{"compound": "amorphous SiO2 with 4.1 F/nm²", "system": "ligand transfer F* + Al(C2H5)3 → C2H5* + AlF(C2H5)2, which hands C2H5 to a top Si atom (originally bonded to 3 O and 1 F), A = 1.45 nm² per surface cell", "method": "r²SCAN+rVV10", "remark": "one patch of a glass that a learned potential made; the surface is metastable, as it has a lower form", "interatomic C-Si distance in the activated complex (bond made by the reaction) [Å]": 2.42, "interatomic Al-F distance in the activated complex (bond made by the reaction) [Å]": 1.91, "Al-C separation at the saddle point (bond broken in the reaction) [Å]": 2.05, "F-Si separation at the saddle point (bond broken in the reaction) [Å]": 1.70, "lower bound on the imaginary frequency of the transition state [cm^-1]": 118}